- In3Te4 (space group R-3m), Gd substituting for In (site 1 of 2), 1 in 12: r²SCAN+D3(BJ) ΔE_sub -2.2 eV